Computed values

| Formula | Space group | Method | Formation energy [eV per atom] | experiment |
|---|---|---|---|---|
| CdHgSTe | R3m | HSE06+D3 | -0.39 | - |
| Zr3TiSn4O12 | Pm | r2SCANh | -2.61 | - |
| Ag2S3SeSiZn | Cm | r2SCAN+rVV10 | -0.53 | - |
| antifluorite Be2C | - | r2SCAN+rVV10 | -0.30 | formation enthalpy -28 kcal/mol (298 K) |
| InB3O6 | Pca21 | r2SCAN meta-GGA | -2.31 | - |
| Ag4Al8Ca | I4/mmm | r2SCAN meta-GGA | -0.13 | - |
| Mg3Ga2Si2 | Immm | r2SCAN meta-GGA | -0.04 | - |
| Cu2CdGeTe3Se | Cm | r2SCAN+rVV10 | -0.24 | - |
| InY2 | P63/mmc | r2SCAN meta-GGA | -0.50 | - |
| HfTiCN | R3m | r2SCAN meta-GGA | -1.49 | - |
| YAP (AlO3Y) | - | r2SCAN+rVV10 | -3.71 | formation enthalpy -1813.4 kJ/mol (perovskite, 298 K) |
| CI2Sc2 | R-3m | HSE06+D3 | -1.13 | - |
| InSb2Se | C2/m | r2SCAN+rVV10 | -0.26 | - |
| L11 CuNi | R-3m | r2SCAN meta-GGA | 0.04 | - |
| Ni2SiTa3 | Fd-3m | r2SCAN meta-GGA | -0.43 | - |
| BaBi2O6 | P-31m | r2SCAN meta-GGA | -1.50 | - |